Simulation summary

| Crystal | Symmetry | Method | Elastic stiffness C11 [GPa] | Elastic stiffness C12 [GPa] | Elastic stiffness C13 [GPa] | Elastic stiffness C33 [GPa] | Elastic stiffness C44 [GPa] |
|---|---|---|---|---|---|---|---|
| hexagonal MgRh<sub>6</sub>P<sub>4</sub> | No. 187 | r²SCAN | 348 | 166 | 171 | 290 | 33.6 |